Computed values

r2SCAN run on Mn4TaS8 [P1] (remark: the magnetic order is undecided) finished: maximum local magnetic moment = 4.07 Bohr magnetons, saturation magnetic polarisation Js = 0.41 T, absolute spin polarisation at the Fermi level = 74 %, energy advantage of parallel spin alignment over the best alternative arrangement = -18.6 meV per magnetic atom
r2SCAN+rVV10 run on FeLa2O2Cl4 [P-4m2] finished: maximum local magnetic moment = 3.40 Bohr magnetons, saturation magnetic polarisation Js = 0.00 T, energy advantage of parallel spin alignment over the best alternative arrangement = -32 meV per magnetic atom